Relaxed structures from a DFT study of interstitial Al at the Si core of the basal 30° Shockley partial in SiC (P63mc)

They can include metastable forms and reference structures, such as a clean host or a free molecule. Learned potentials proposed many of the starting structures, and made any amorphous part.

The defect in the dipole's cell (AlC448Si448, charge +2, net moment 1 μB), relaxed in r2SCAN:
897
Lattice="19.1785 -20.1684 -0.681 18.2296 20.1684 0.7312 0 0 12.3107" pbc="T T T"
Si 11.868 0.263 0.044
Si 20.807 -2.203 0.127
C 15.394 -0.332 0.083
Si 27.608 0.666 0.124
C 17.269 -17.96 0.195
Si 20.837 -17.335 0.198
C 20.895 -5.357 0.238
Si 19.1 -4.733 0.225
C 19.049 -2.836 0.153
C 24.455 -2.81 0.169
Si 15.487 -2.221 0.189
C 15.551 -15.438 0.287
C 20.887 -15.445 0.251
Si 19.115 -14.811 0.261
C 19.141 -12.917 0.291
C 24.502 -12.93 0.315
Si 15.587 -12.289 0.324
Si 20.926 -12.294 0.292
C 15.593 -10.406 0.324
C 20.932 -10.401 0.302
Si 17.369 -9.775 0.301
Si 22.713 -9.77 0.324
C 17.361 -7.882 0.281
C 22.706 -7.865 0.317
Si 15.582 -7.263 0.296
Si 20.916 -7.251 0.281
C 15.562 -5.378 0.268
Si 13.78 -4.757 0.309
Si 24.479 -4.72 0.274
C 13.741 -2.864 0.273
Si 10.25 -2.319 0.336
Si 26.24 -2.235 0.311
C 13.805 -12.906 0.363
C 10.258 -10.389 0.425
C 26.289 -10.408 0.387
Si 12.038 -9.772 0.374
C 12.034 -7.893 0.354
Si 10.254 -7.284 0.416
Si 26.29 -7.228 0.399
C 10.25 -5.414 0.42
C 26.293 -5.307 0.369
Si 28.074 -9.781 0.456
C 28.073 -7.865 0.484
Si 8.48 -4.784 0.495
C 8.487 -2.907 0.535
C 31.696 -5.368 0.611
Si 29.929 -4.74 0.575
Si 8.667 0.246 0.592
C 3.223 -2.846 0.669
C 30.032 -2.833 0.7
Si 5.001 -2.223 0.652
Si 31.813 -2.207 0.73
C 5.074 -0.329 0.75
C 31.868 -0.305 0.837
Si 3.327 0.311 0.78
Si 35.428 0.319 0.842
Si 30.148 0.348 0.944
C 3.425 2.2 0.875
Si 7.051 2.784 0.939
C 8.848 2.113 0.99
C 30.193 2.236 1.026
Si 33.745 2.845 0.964
C 7.09 4.682 0.997
Si 5.304 5.334 0.966
Si 7.113 7.853 1.042
Si 10.698 5.292 1.123
Si 32.021 5.376 1.07
C 10.691 7.207 1.126
Si 28.491 3.009 1.162
C 28.492 4.844 1.166
Si 26.708 5.435 1.238
C 26.708 7.303 1.228
Si 12.475 7.845 1.208
Si 28.489 7.912 1.17
C 12.469 9.746 1.22
Si 24.927 10.403 1.226
C 24.931 12.281 1.222
C 25.01 2.239 1.299
C 12.498 4.68 1.258
C 23.185 4.75 1.316
Si 16.075 5.347 1.326
Si 21.401 5.374 1.338
C 16.054 7.242 1.284
C 21.386 7.263 1.307
Si 17.828 7.873 1.304
Si 23.152 7.902 1.282
C 17.821 9.762 1.293
C 23.151 9.777 1.264
Si 14.255 10.379 1.265
Si 19.599 10.398 1.292
C 14.264 12.281 1.287
C 19.608 12.29 1.301
Si 12.487 12.903 1.256
Si 17.834 12.91 1.311
Si 23.161 12.91 1.27
C 17.86 14.8 1.344
C 23.177 14.791 1.301
Si 16.093 15.431 1.347
Si 21.414 15.43 1.339
Si 25.077 0.346 1.435
C 14.34 2.187 1.419
C 19.705 2.214 1.42
Si 12.523 2.783 1.352
Si 17.913 2.837 1.422
Si 23.219 2.867 1.362
C 17.866 4.724 1.355
C 16.142 17.329 1.411
Si 17.933 17.96 1.423
C 23.357 -0.306 1.505
Si 19.798 0.321 1.527
C 18.004 19.856 1.499
C 18.057 -0.324 1.568
Si 14.449 0.296 1.596
C 19.931 -17.962 1.723
Si 18.17 -17.331 1.742
C 16.391 -2.849 1.727
C 21.734 -2.827 1.683
Si 18.143 -2.213 1.679
Si 23.5 -2.195 1.68
C 12.662 -0.353 1.692
C 18.215 -15.443 1.795
Si 16.449 -14.807 1.825
Si 21.794 -14.819 1.799
C 21.819 -12.919 1.829
Si 18.253 -12.293 1.834
C 18.26 -10.405 1.838
Si 20.038 -9.773 1.837
C 14.695 -7.883 1.844
C 20.03 -7.876 1.821
Si 18.245 -7.257 1.813
C 18.224 -5.368 1.775
C 23.585 -5.34 1.814
Si 16.438 -4.742 1.789
Si 21.779 -4.727 1.769
Si 12.826 -2.235 1.805
C 16.47 -12.916 1.855
Si 12.927 -12.271 1.913
Si 23.607 -12.3 1.851
C 12.929 -10.398 1.905
C 23.61 -10.401 1.869
Si 14.704 -9.772 1.865
Si 25.394 -9.771 1.917
C 25.39 -7.854 1.925
Si 12.914 -7.266 1.881
Si 23.597 -7.242 1.86
C 12.894 -5.381 1.864
Si 11.114 -4.758 1.942
Si 27.203 -4.686 1.927
C 11.066 -2.833 1.949
C 27.225 -2.743 1.884
Si 9.365 -9.77 1.973
C 9.363 -7.898 1.96
Si 7.591 -7.274 2.021
Si 28.973 -7.245 2.044
C 7.6 -5.401 2.045
C 28.986 -5.333 2.069
Si 5.841 -4.75 2.106
Si 7.666 -2.26 2.117
Si 32.602 -4.735 2.176
C 5.878 -2.857 2.165
Si 2.354 -2.211 2.219
Si 29.074 -2.18 2.191
C 7.827 -0.369 2.195
C 32.666 -2.833 2.26
Si 34.457 -2.208 2.284
C 2.421 -0.316 2.296
Si 0.671 0.317 2.32
Si 6.027 0.285 2.278
C 34.521 -0.31 2.369
Si 32.77 0.33 2.412
Si 27.638 0.558 2.429
C 6.126 2.173 2.446
Si 4.345 2.817 2.432
C 29.269 -0.302 2.467
C 32.844 2.216 2.499
C 4.394 4.71 2.489
Si 9.78 2.724 2.619
Si 31.1 2.864 2.574
C 9.792 4.643 2.626
C 31.123 4.747 2.614
Si 8.001 5.304 2.56
C 8.009 7.218 2.586
C 27.622 2.381 2.716
Si 29.376 5.434 2.697
C 29.378 7.302 2.702
Si 9.794 7.841 2.655
C 9.79 9.749 2.684
Si 25.849 2.928 2.82
C 25.827 4.793 2.791
Si 13.395 5.324 2.799
Si 24.051 5.404 2.84
C 13.377 7.226 2.762
C 18.723 7.253 2.849
C 24.044 7.283 2.817
Si 15.156 7.86 2.812
Si 20.493 7.885 2.844
Si 25.816 7.912 2.774
C 15.148 9.753 2.81
C 20.488 9.769 2.829
C 25.816 9.78 2.757
Si 11.574 10.38 2.75
Si 16.929 10.389 2.83
Si 22.263 10.404 2.808
C 11.576 12.291 2.779
C 16.938 12.286 2.846
C 22.271 12.29 2.811
Si 15.162 12.906 2.836
Si 20.499 12.914 2.84
C 11.607 2.133 2.895
C 22.358 2.227 2.917
Si 15.236 2.821 2.946
Si 20.571 2.849 2.944
C 15.191 4.71 2.865
C 20.528 4.734 2.888
Si 18.743 5.36 2.886
C 15.191 14.8 2.871
C 20.521 14.799 2.873
Si 18.757 15.432 2.893
C 26.051 -0.257 2.987
Si 22.442 0.335 3.032
C 17.037 2.204 2.969
C 18.8 17.327 2.952
C 15.402 -0.337 3.127
C 20.702 -0.314 3.079
Si 17.144 0.309 3.082
C 19.048 -2.837 3.23
Si 20.807 -2.204 3.201
C 17.269 -17.96 3.273
Si 20.838 -17.336 3.274
C 20.888 -15.445 3.328
Si 19.115 -14.812 3.339
C 15.562 -5.379 3.342
C 20.895 -5.358 3.314
Si 19.1 -4.734 3.302
C 13.74 -2.869 3.329
C 24.449 -2.794 3.253
Si 15.486 -2.225 3.253
Si 26.234 -2.136 3.312
Si 11.79 0.253 3.293
C 15.552 -15.438 3.364
C 13.806 -12.907 3.441
C 19.14 -12.917 3.369
C 24.5 -12.927 3.392
Si 15.587 -12.289 3.401
Si 20.926 -12.295 3.369
C 15.593 -10.407 3.398
C 20.932 -10.403 3.379
Si 17.369 -9.775 3.377
Si 22.713 -9.772 3.401
C 12.034 -7.893 3.432
C 17.361 -7.883 3.357
C 22.705 -7.868 3.393
Si 15.582 -7.263 3.373
Si 20.915 -7.252 3.358
C 26.284 -5.312 3.446
Si 13.781 -4.759 3.381
Si 24.478 -4.705 3.353
C 10.257 -10.386 3.504
C 26.289 -10.409 3.465
Si 12.038 -9.772 3.45
Si 28.073 -9.78 3.533
Si 10.254 -7.285 3.484
Si 26.286 -7.229 3.476
C 10.249 -5.416 3.49
C 28.069 -7.864 3.562
Si 8.477 -4.79 3.584
Si 29.906 -4.716 3.645
C 8.475 -2.918 3.646
Si 10.229 -2.317 3.597
C 31.681 -5.357 3.686
C 3.224 -2.846 3.741
C 29.949 -2.813 3.727
Si 5.003 -2.222 3.721
Si 31.768 -2.197 3.795
C 5.083 -0.328 3.793
Si 3.331 0.31 3.837
Si 8.594 0.261 3.841
C 31.865 -0.299 3.94
Si 35.428 0.319 3.922
Si 30.122 0.353 4.016
C 3.428 2.2 3.95
Si 7.037 2.8 4.024
Si 33.745 2.845 4.044
Si 5.3 5.338 4.044
C 8.813 2.136 4.086
C 30.205 2.238 4.114
C 7.082 4.692 4.077
Si 32.022 5.375 4.148
Si 7.112 7.852 4.12
C 10.218 -0.508 4.159
Si 28.485 2.95 4.233
C 28.488 4.813 4.243
Si 10.7 5.292 4.197
C 10.692 7.207 4.202
Si 28.488 7.916 4.249
C 12.504 4.685 4.329
Si 26.713 5.428 4.312
C 26.71 7.3 4.304
Si 12.475 7.845 4.285
C 12.468 9.747 4.298
C 23.151 9.778 4.341
Si 14.253 10.382 4.342
Si 24.927 10.404 4.303
C 24.931 12.283 4.299
Si 12.48 12.911 4.333
Si 23.161 12.91 4.345
C 24.994 2.266 4.377
Si 12.536 2.793 4.424
Si 23.215 2.875 4.435
C 17.864 4.723 4.433
C 23.181 4.756 4.392
Si 16.074 5.345 4.404
Si 21.4 5.377 4.415
C 16.053 7.241 4.362
C 21.384 7.265 4.384
Si 17.828 7.874 4.381
Si 23.152 7.902 4.358
C 17.821 9.762 4.371
Si 19.599 10.398 4.37
C 14.258 12.285 4.365
C 19.608 12.29 4.379
Si 17.834 12.911 4.389
C 17.86 14.801 4.423
C 23.177 14.792 4.374
Si 16.094 15.432 4.426
Si 21.415 15.43 4.415
Si 25.091 0.381 4.485
C 14.357 2.189 4.491
C 19.703 2.214 4.497
Si 17.91 2.835 4.499
C 16.146 17.329 4.492
Si 17.935 17.96 4.504
C 18.04 -0.323 4.646
C 23.357 -0.292 4.574
Si 19.79 0.32 4.602
C 18.004 19.856 4.579
Si 23.488 -2.182 4.742
C 12.847 -0.369 4.748
Si 14.534 0.295 4.658
C 19.934 -17.963 4.801
Si 18.171 -17.332 4.82
Si 21.777 -4.725 4.844
C 16.377 -2.845 4.804
C 21.724 -2.824 4.757
Si 18.132 -2.212 4.753
C 18.215 -15.443 4.873
Si 16.449 -14.807 4.904
Si 21.79 -14.815 4.877
C 16.47 -12.916 4.933
C 21.817 -12.917 4.907
Si 18.253 -12.293 4.912
Si 23.606 -12.301 4.93
C 18.259 -10.405 4.916
C 23.61 -10.402 4.947
Si 14.709 -9.777 4.943
Si 20.037 -9.774 4.914
C 14.706 -7.896 4.922
C 20.028 -7.877 4.898
Si 18.243 -7.257 4.89
Si 23.595 -7.243 4.935
C 12.928 -5.42 4.942
C 18.22 -5.368 4.851
C 23.579 -5.343 4.887
Si 16.432 -4.74 4.866
C 27.198 -2.736 4.901
Si 12.872 -2.263 4.878
Si 12.927 -12.271 4.99
C 12.93 -10.397 4.983
Si 25.393 -9.771 4.994
C 9.366 -7.89 5.039
C 25.387 -7.856 5.002
Si 12.931 -7.286 4.959
Si 11.154 -4.838 5.016
Si 27.19 -4.674 4.992
C 11.167 -3.009 5.019
Si 9.367 -9.766 5.051
Si 7.59 -7.275 5.1
Si 28.968 -7.239 5.12
C 7.592 -5.405 5.125
C 28.975 -5.328 5.142
Si 5.831 -4.756 5.184
Si 32.594 -4.733 5.248
C 5.845 -2.871 5.244
Si 7.603 -2.252 5.199
Si 29.026 -2.162 5.243
C 32.644 -2.834 5.322
Si 2.361 -2.211 5.297
C 7.615 -0.359 5.296
Si 34.446 -2.207 5.355
C 2.439 -0.315 5.373
C 34.528 -0.311 5.448
Si 0.679 0.316 5.397
Si 5.93 0.301 5.37
C 29.163 -0.271 5.515
Si 32.781 0.328 5.48
C 6.101 2.187 5.526
Si 4.335 2.829 5.512
C 32.848 2.215 5.579
Si 31.103 2.863 5.645
C 4.388 4.718 5.567
Si 8.003 5.305 5.638
Si 9.799 2.737 5.687
C 9.797 4.65 5.703
C 31.125 4.748 5.694
C 8.009 7.218 5.665
Si 9.795 7.841 5.733
C 27.589 2.384 5.77
Si 29.376 5.433 5.761
C 13.376 7.225 5.84
C 29.378 7.301 5.776
Si 25.817 7.913 5.85
C 9.789 9.75 5.761
C 25.817 9.782 5.834
Si 11.572 10.383 5.827
C 10.245 -0.517 5.898
Si 25.833 2.951 5.879
C 15.19 4.71 5.946
C 25.822 4.809 5.868
Si 13.393 5.321 5.88
Si 24.046 5.411 5.915
C 18.722 7.254 5.926
C 24.042 7.288 5.894
Si 15.155 7.86 5.889
Si 20.492 7.887 5.921
C 15.146 9.754 5.887
C 20.488 9.77 5.906
Si 16.928 10.39 5.908
Si 22.263 10.405 5.886
C 11.572 12.295 5.856
C 16.936 12.287 5.923
C 22.272 12.292 5.888
Si 15.159 12.908 5.913
Si 20.5 12.914 5.918
C 15.186 14.802 5.947
C 25.948 -0.273 6.032
C 11.638 2.152 5.954
C 22.354 2.234 5.994
Si 15.233 2.82 6.027
Si 20.568 2.851 6.02
C 20.526 4.736 5.965
Si 18.742 5.361 5.963
C 20.523 14.801 5.95
Si 18.758 15.433 5.97
C 18.806 17.328 6.03
Si 22.439 0.344 6.095
Si 27.594 0.564 6.088
C 17.035 2.204 6.051
C 15.395 -0.332 6.238
C 20.701 -0.313 6.155
Si 11.868 0.263 6.2
Si 17.141 0.31 6.179
C 19.035 -2.838 6.3
C 24.414 -2.807 6.319
Si 15.487 -2.221 6.344
Si 20.787 -2.203 6.266
Si 26.187 -2.138 6.32
C 17.27 -17.961 6.351
Si 20.837 -17.335 6.353
C 15.551 -15.439 6.443
C 20.887 -15.445 6.406
Si 19.115 -14.812 6.417
C 19.14 -12.917 6.446
Si 20.926 -12.295 6.447
C 17.362 -7.882 6.437
Si 20.914 -7.253 6.434
C 15.562 -5.378 6.423
C 20.891 -5.36 6.388
Si 19.096 -4.734 6.377
Si 24.465 -4.713 6.426
C 13.741 -2.864 6.428
C 13.805 -12.907 6.519
C 24.502 -12.93 6.47
Si 15.586 -12.289 6.48
C 15.593 -10.406 6.479
C 20.931 -10.402 6.457
C 26.288 -10.407 6.543
Si 12.038 -9.772 6.53
Si 17.369 -9.775 6.456
Si 22.712 -9.772 6.478
C 12.034 -7.893 6.51
C 22.703 -7.869 6.469
Si 15.582 -7.263 6.451
C 26.276 -5.308 6.519
Si 13.78 -4.757 6.464
Si 10.25 -2.319 6.491
C 10.258 -10.389 6.581
Si 28.072 -9.778 6.61
C 28.067 -7.861 6.639
Si 10.254 -7.284 6.571
Si 26.283 -7.226 6.551
C 10.251 -5.414 6.575
Si 8.48 -4.784 6.65
Si 29.902 -4.715 6.709
C 8.487 -2.907 6.691
Si 8.667 0.246 6.747
C 31.678 -5.356 6.762
C 3.224 -2.846 6.825
C 29.939 -2.81 6.783
Si 5.002 -2.223 6.807
Si 31.763 -2.203 6.861
C 5.074 -0.329 6.905
Si 3.327 0.311 6.935
C 31.873 -0.305 7.003
Si 35.427 0.319 6.999
C 3.425 2.2 7.031
Si 30.143 0.336 7.063
C 8.848 2.113 7.145
Si 7.051 2.784 7.095
Si 33.745 2.844 7.121
Si 5.304 5.334 7.121
C 30.194 2.232 7.187
C 7.09 4.682 7.153
Si 32.021 5.375 7.226
Si 7.112 7.854 7.198
Si 28.485 2.994 7.285
C 28.49 4.836 7.315
Si 10.698 5.292 7.278
C 10.691 7.208 7.281
Si 28.489 7.912 7.326
C 24.987 2.28 7.446
C 12.498 4.68 7.413
Si 26.708 5.434 7.387
C 16.054 7.243 7.439
C 26.708 7.303 7.383
Si 12.474 7.846 7.363
Si 23.151 7.903 7.436
C 12.467 9.749 7.375
C 17.821 9.763 7.448
C 23.151 9.778 7.419
Si 14.252 10.383 7.42
Si 19.599 10.398 7.447
Si 24.927 10.403 7.381
C 14.257 12.286 7.442
C 24.931 12.281 7.377
Si 12.478 12.912 7.41
Si 23.161 12.91 7.425
Si 25.044 0.405 7.533
Si 12.523 2.782 7.508
Si 23.206 2.885 7.511
C 17.865 4.724 7.51
C 23.177 4.762 7.47
Si 16.075 5.347 7.481
Si 21.396 5.38 7.492
C 21.383 7.267 7.462
Si 17.828 7.874 7.458
C 19.607 12.291 7.456
Si 17.833 12.911 7.466
C 17.859 14.801 7.499
C 23.177 14.791 7.457
Si 16.091 15.432 7.501
Si 21.415 15.43 7.495
C 14.341 2.187 7.574
C 19.705 2.215 7.575
Si 17.912 2.837 7.577
C 16.14 17.329 7.564
Si 17.932 17.96 7.578
C 18.057 -0.324 7.724
C 23.339 -0.292 7.669
Si 19.797 0.322 7.68
C 18.004 19.856 7.655
C 21.684 -2.826 7.822
Si 18.141 -2.213 7.834
Si 23.426 -2.187 7.786
C 12.663 -0.353 7.847
Si 14.45 0.296 7.752
C 19.931 -17.962 7.879
Si 18.17 -17.331 7.898
C 18.224 -5.367 7.931
Si 16.437 -4.742 7.944
Si 21.767 -4.727 7.919
C 16.39 -2.849 7.883
C 27.206 -2.743 7.925
C 18.215 -15.443 7.951
Si 16.449 -14.807 7.981
Si 21.794 -14.818 7.954
C 16.471 -12.916 8.01
C 21.819 -12.919 7.984
Si 18.253 -12.293 7.99
Si 23.607 -12.299 8.007
C 18.26 -10.405 7.994
C 23.61 -10.399 8.025
Si 14.704 -9.772 8.021
Si 20.038 -9.773 7.993
C 14.695 -7.883 8
C 20.03 -7.875 7.977
Si 12.914 -7.266 8.036
Si 18.246 -7.257 7.969
Si 23.592 -7.245 8.011
C 12.895 -5.381 8.02
C 23.573 -5.348 7.964
Si 12.827 -2.235 7.96
Si 12.926 -12.272 8.068
C 12.928 -10.399 8.06
Si 9.365 -9.77 8.128
Si 25.395 -9.767 8.073
C 9.364 -7.898 8.116
C 25.389 -7.847 8.083
Si 11.114 -4.758 8.097
Si 27.189 -4.678 8.062
C 11.067 -2.833 8.105
Si 7.591 -7.274 8.176
Si 28.969 -7.239 8.195
C 7.6 -5.401 8.2
C 28.977 -5.323 8.216
Si 5.841 -4.75 8.261
Si 32.595 -4.735 8.323
C 5.878 -2.857 8.32
Si 7.667 -2.26 8.273
Si 29.055 -2.195 8.323
C 32.644 -2.833 8.394
Si 2.353 -2.211 8.374
Si 34.446 -2.207 8.429
C 7.827 -0.368 8.351
Si 6.027 0.285 8.434
Si 27.649 0.612 8.415
C 2.421 -0.316 8.452
C 34.521 -0.311 8.527
Si 0.671 0.317 8.475
C 29.24 -0.311 8.631
Si 32.77 0.327 8.561
C 6.126 2.173 8.601
Si 4.345 2.817 8.587
C 4.395 4.711 8.644
C 32.843 2.214 8.655
Si 31.097 2.861 8.722
Si 8.001 5.305 8.716
C 8.009 7.218 8.742
Si 9.78 2.724 8.774
C 9.792 4.643 8.781
C 31.122 4.745 8.771
Si 29.373 5.427 8.847
Si 9.794 7.843 8.81
C 9.789 9.752 8.839
C 27.611 2.387 8.854
C 25.824 4.801 8.946
C 13.377 7.226 8.916
C 29.377 7.298 8.857
Si 25.816 7.912 8.929
C 25.816 9.78 8.912
Si 11.573 10.383 8.905
C 11.573 12.295 8.934
C 11.607 2.133 9.05
Si 25.841 2.943 8.958
C 15.192 4.71 9.021
C 20.526 4.737 9.044
Si 13.395 5.325 8.954
Si 18.741 5.362 9.042
Si 24.047 5.41 8.993
C 18.722 7.254 9.004
C 24.042 7.287 8.973
Si 15.156 7.861 8.966
Si 20.491 7.887 8.999
C 15.147 9.754 8.963
C 20.488 9.77 8.984
Si 16.929 10.39 8.985
Si 22.263 10.405 8.963
C 16.937 12.287 9
C 22.271 12.29 8.966
Si 15.16 12.907 8.99
Si 20.499 12.914 8.995
C 15.187 14.802 9.024
C 20.521 14.8 9.028
Si 18.756 15.433 9.047
Si 25.939 -2.094 9.058
C 26.042 -0.194 9.124
C 17.038 2.204 9.126
C 22.355 2.235 9.075
Si 15.236 2.821 9.102
Si 20.566 2.853 9.1
C 18.8 17.327 9.106
C 20.695 -0.312 9.24
Si 17.145 0.309 9.238
Si 22.426 0.345 9.183
C 15.403 -0.337 9.283
C 17.269 -17.961 9.428
Si 20.839 -17.335 9.429
C 19.044 -2.836 9.39
C 24.31 -2.821 9.356
Si 15.488 -2.224 9.41
Si 20.799 -2.202 9.358
Si 11.791 0.253 9.448
C 15.552 -15.438 9.519
C 20.888 -15.445 9.483
Si 19.116 -14.812 9.494
C 19.141 -12.917 9.524
C 24.5 -12.926 9.548
Si 20.926 -12.294 9.524
C 20.932 -10.402 9.535
Si 17.369 -9.775 9.533
C 17.362 -7.882 9.513
C 22.704 -7.867 9.55
Si 15.582 -7.263 9.529
Si 20.915 -7.251 9.515
C 15.563 -5.378 9.498
C 20.893 -5.355 9.471
Si 13.781 -4.759 9.537
Si 19.098 -4.733 9.459
Si 24.458 -4.721 9.5
C 13.742 -2.869 9.485
C 13.806 -12.907 9.596
Si 15.587 -12.289 9.556
C 15.593 -10.406 9.554
C 26.289 -10.406 9.62
Si 12.038 -9.772 9.606
Si 22.713 -9.771 9.557
C 12.034 -7.893 9.587
Si 10.254 -7.285 9.639
Si 26.287 -7.215 9.633
C 10.249 -5.416 9.646
C 26.284 -5.275 9.606
C 10.257 -10.388 9.659
Si 28.072 -9.777 9.688
C 28.069 -7.857 9.718
Si 8.478 -4.79 9.739
C 31.688 -5.364 9.839
Si 29.915 -4.735 9.79
C 8.475 -2.918 9.801
Si 10.229 -2.317 9.752
C 3.223 -2.846 9.896
C 29.97 -2.83 9.875
Si 5.003 -2.222 9.876
Si 31.781 -2.203 9.941
C 5.083 -0.328 9.949
Si 3.331 0.31 9.992
Si 8.594 0.261 9.996
C 31.859 -0.304 10.095
Si 35.428 0.319 10.076
C 3.428 2.2 10.106
Si 30.122 0.352 10.152
C 8.813 2.136 10.241
Si 7.037 2.8 10.179
Si 33.745 2.845 10.197
C 7.082 4.693 10.232
Si 5.301 5.339 10.199
C 10.218 -0.508 10.314
C 30.198 2.229 10.269
Si 32.022 5.375 10.302
Si 7.112 7.854 10.275
Si 28.481 2.943 10.378
C 28.485 4.806 10.397
Si 10.7 5.292 10.352
C 10.692 7.208 10.357
Si 12.475 7.845 10.44
Si 28.488 7.914 10.403
C 24.993 2.286 10.534
C 12.504 4.685 10.484
C 23.179 4.762 10.549
Si 26.711 5.427 10.467
C 16.053 7.241 10.517
C 21.384 7.267 10.539
C 26.71 7.299 10.461
Si 17.828 7.874 10.537
Si 23.151 7.903 10.514
C 12.469 9.747 10.451
C 17.821 9.762 10.526
C 23.151 9.778 10.497
Si 14.254 10.38 10.497
Si 19.599 10.398 10.525
Si 24.927 10.404 10.458
C 14.261 12.283 10.519
C 19.608 12.29 10.534
C 24.931 12.283 10.454
Si 12.484 12.906 10.488
Si 17.834 12.91 10.544
Si 23.161 12.91 10.5
C 23.177 14.792 10.53
Al 27.261 -0.934 10.645
Si 25.03 0.432 10.643
C 14.357 2.189 10.646
Si 12.536 2.793 10.579
Si 23.204 2.887 10.593
C 17.864 4.723 10.589
Si 16.074 5.345 10.559
Si 21.397 5.38 10.57
C 17.859 14.801 10.577
Si 16.092 15.431 10.578
Si 21.414 15.43 10.57
C 16.14 17.328 10.64
C 23.351 -0.293 10.734
C 19.703 2.214 10.655
Si 17.91 2.835 10.656
Si 17.932 17.96 10.655
C 18.004 19.856 10.734
C 18.04 -0.322 10.805
Si 14.535 0.295 10.814
Si 19.788 0.321 10.762
C 21.729 -2.821 10.921
Si 18.136 -2.211 10.915
Si 23.49 -2.183 10.911
C 12.847 -0.369 10.904
C 19.934 -17.963 10.956
Si 18.171 -17.332 10.975
C 18.215 -15.443 11.028
Si 21.791 -14.814 11.033
Si 18.244 -7.256 11.047
C 18.221 -5.367 11.01
C 23.58 -5.339 11.046
Si 16.433 -4.74 11.023
Si 21.776 -4.723 11.003
C 16.381 -2.845 10.963
Si 12.872 -2.262 11.034
Si 16.449 -14.807 11.058
C 16.47 -12.915 11.088
C 21.818 -12.916 11.062
Si 12.927 -12.271 11.145
Si 18.253 -12.292 11.068
Si 23.607 -12.299 11.085
C 12.929 -10.397 11.138
C 18.259 -10.405 11.072
C 23.611 -10.399 11.103
Si 14.709 -9.778 11.098
Si 20.038 -9.773 11.07
Si 25.395 -9.768 11.149
C 14.706 -7.896 11.077
C 20.029 -7.875 11.055
Si 12.931 -7.286 11.114
Si 23.595 -7.243 11.092
C 12.928 -5.42 11.097
Si 9.367 -9.766 11.206
C 9.366 -7.89 11.194
C 25.39 -7.848 11.158
Si 11.154 -4.838 11.172
Si 27.231 -4.682 11.164
C 11.168 -3.009 11.174
Si 7.59 -7.276 11.255
Si 28.98 -7.249 11.277
C 7.592 -5.405 11.28
C 29.003 -5.345 11.301
Si 5.831 -4.756 11.339
C 27.397 -2.796 11.286
Si 32.6 -4.739 11.403
C 5.845 -2.871 11.4
Si 7.603 -2.252 11.354
C 32.653 -2.837 11.477
Si 29.185 -2.29 11.49
Si 2.36 -2.211 11.452
Si 34.453 -2.208 11.508
C 7.615 -0.359 11.451
C 2.439 -0.315 11.528
Si 5.93 0.301 11.525
C 29.09 -0.309 11.631
C 34.527 -0.312 11.602
Si 0.679 0.315 11.552
Si 32.782 0.33 11.631
C 6.101 2.187 11.682
C 32.846 2.215 11.732
Si 4.335 2.829 11.667
C 4.388 4.718 11.722
Si 9.799 2.737 11.842
Si 31.102 2.864 11.797
C 31.124 4.747 11.847
Si 8.003 5.305 11.793
C 8.009 7.219 11.819
C 27.597 2.41 11.943
C 9.797 4.65 11.858
Si 29.375 5.431 11.916
C 29.378 7.299 11.93
Si 9.795 7.841 11.888
C 9.79 9.75 11.916
C 25.82 4.808 12.028
Si 13.393 5.321 12.035
C 13.376 7.224 11.995
Si 15.155 7.859 12.044
Si 25.817 7.913 12.006
C 15.148 9.752 12.042
C 25.817 9.782 11.989
Si 11.576 10.378 11.983
Si 22.263 10.405 12.041
C 11.581 12.286 12.012
C 22.272 12.292 12.044
C 10.244 -0.517 12.053
C 26.013 -0.303 12.148
C 11.638 2.152 12.109
Si 25.831 2.955 12.052
C 15.19 4.71 12.102
C 20.529 4.735 12.121
Si 18.742 5.361 12.119
Si 24.045 5.412 12.073
C 18.723 7.253 12.082
C 24.042 7.288 12.05
Si 20.493 7.886 12.077
C 20.488 9.769 12.062
Si 16.929 10.389 12.063
C 16.938 12.285 12.078
Si 15.163 12.905 12.068
Si 20.5 12.914 12.073
C 15.19 14.799 12.102
C 20.523 14.8 12.105
Si 18.757 15.433 12.125
C 17.035 2.204 12.207
C 22.36 2.229 12.153
Si 15.233 2.82 12.183
Si 20.57 2.85 12.178
C 18.803 17.328 12.184
C 20.705 -0.314 12.314
Si 17.14 0.31 12.336
Si 22.44 0.339 12.265
